DFT results

Calculations on an Al atom (bonded to 3 H and N, and to O of the surface) of intact adsorbed AlH3(NEtMe2) on hydroxylated α-Al2O3 (0001) facet with bridge-bonded OH at a surface concentration of 15.3/nm² (coverage 0.73 per nm²) with r2SCAN+rVV10 yield a shortest bond length Al-H of 1.62 Å, a longest bond length Al-H of 1.64 Å, a bond length Al-N of 2.23 Å, a bond length Al-O (to the surface) of 1.99 Å and a height above the adsorbate-free surface's top heavy atom of 2.1 Å.